Simulation summary

DFT (r2SCAN) run on ZrO2, (100)-oriented slab, thickness t ≈ 10 Å finished: conduction band minimum below the vacuum level = 3.63 eV
r2SCAN+rVV10 run on AlGa2InSb4(11-20) slab (space group R3m, rhombohedral), 4.4 Å thick film finished: conduction band minimum below the vacuum level = 3.77 eV
DFT (r2SCAN) run on zinc-blende CdS (space group F-43m), (110) surface, 18.5 Å film finished: conduction band minimum below the vacuum level = 4.47 eV [expt.: CdS (P63mc): electron affinity = 4.5 eV (n-type)]
HSE06@PBE run on AlP, (110) film, about 12 Å thick, with N for the outermost P finished: conduction band minimum below the vacuum level = 3.95 eV
DFT (PBEsol) run on ZnS, (110) film, about 10 Å thick finished: conduction band minimum below the vacuum level = 3.64 eV
DFT (PBE) run on Al3P2As (space group Imm2), (010) surface, 11.8 Å film finished: conduction band minimum below the vacuum level = 4.34 eV
PBE+D3 run on Ga3PAs2(100) slab (space group Imm2, orthorhombic), 6.0 Å thick film finished: conduction band minimum below the vacuum level = 4.75 eV
DFT (PBEsol) run on Mg2SSe (space group R-3m), (11-20) surface, 5.6 Å film finished: conduction band minimum below the vacuum level = 4.23 eV